When BaBr$_{2}$F$_{8}$ in I$\bar{4}$ is calculated with r2SCAN meta-GGA, the depth of the self-trapped hole's level is 3.21 eV, the hole self-trapping energy is 1.34 eV and the hole hopping barrier is 0.55 eV. We ran r2SCAN meta-GGA on CsZr27Bi18N18 in P3m1 and found that its formation energy is -1.2 eV/atom.